Task: estimate the G0W0 with the Bethe-Salpeter equation (from r2SCAN) result for N4Na2WZr (#82).
Answer: lowest direct excitonic transition energy from G₀W₀ and the Bethe–Salpeter equation 3.49 eV and calculated exciton binding energy included in the optical gap 0.49 eV

Task: estimate the G0W0 with the Bethe-Salpeter equation (from r2SCAN) result for α-strontium carbodiimide.
Answer: lowest direct excitonic transition energy from G₀W₀ and the Bethe–Salpeter equation 5.31 eV and calculated exciton binding energy included in the optical gap 1.26 eV

Q: What does G0W0 with the Wannier-Mott model (from r2SCAN) give for tetragonal silver tetraiodomercurate(II)?
A: The lowest direct excitonic transition energy from G₀W₀ and the Bethe–Salpeter equation is 2.49 eV.

Q: What does G0W0 with the Bethe-Salpeter equation (from r2SCAN) give for Ga2(BO3)F3 (P31c)?
A: The lowest direct excitonic transition energy from G₀W₀ and the Bethe–Salpeter equation is 7.29 eV and the calculated exciton binding energy included in the optical gap is 0.62 eV.